Task: estimate the GGA-PBEsol result for ZrUS2Se2 (Pmn21, no. 31).
Answer: average distance between Zr and its 9 nearest neighbours 2.794 Å